Within PBE0@PBE, CdMgTe2 (110) [I-42d] (9.1 Å film) is found to have a theoretical smallest direct gap of 3.423 eV.
Within PBE, Fe substituting for Pt in L10 PtPd [P4/mmm] (under -0.75% of biaxial strain in the (001) plane, 12.5% Fe) is found to have a net spin magnetisation per cell of 6.273 μ_B and a maximum local spin moment of 3.288 μ_B.
Within MACE-MPA-0 (machine-learned potential), Fe5Ni2 [C2/m] is found to have an enthalpy of formation of 0.05 eV/atom.
Within PBE, a (10-10) slab of TiS (about 8 Å thick, with Se for the outermost S) is found to have an electronic DOS in a window of about ±0.2 eV centered on the Fermi energy of 0.913 states/eV per atom, a spin polarization around the Fermi energy of 18.53 % and a maximum local spin moment of 0.496 μ_B.
NbTi2N3 (001) [I4/mmm] (12.9 Å film) was studied in PET-OMAD-S (machine-learned potential), where its γ_surf equals 1.32 J/m^2.
Hg2Na (10-11) [P6/mmm] (10.7 Å film) was studied in PBE, where its WF equals 3.33 eV.
A (10-10) slab of GaAs (about 10 Å thick, with P for the outermost As) was studied in HSE06@PBE, where its conduction band minimum below the vacuum level equals 3.60 eV.
Within PBEsol, a neutral Sr vacancy in SrTiSi2 [Pmc21] (32-atom cell) is found to have an electronic DOS in a window of about ±0.4 eV centered on the Fermi energy of 0.810 states/eV per atom.
Within SevenNet-l3i5 (machine-learned potential), In4PSb3 [Amm2] is found to have a volume of 34.0 A^3/atom.
Within LAK, HfZrTi2O8 [Imm2] is found to have a theoretical E_g of 2.91 eV.
A free-standing 2D crystal of WSSe [Pm] (1 layer) was studied in PBE+D3(BJ) (remark: doubtful), where its conduction band minimum below the vacuum level equals 3.23 eV.
AlGaInN3 (001) [P2_1] (9.8 Å film) was studied in PBEsol, where its conduction band minimum below the vacuum level equals 4.54 eV.